{"compound": "ScInGaN3 (11-20)", "space_group": "No. 156", "system": "4.8 Å film", "method": "RPBE", "remark": "doubtful: it includes the strain energy of another functional's geometry", "γ_surf [J/m2]": 1.84}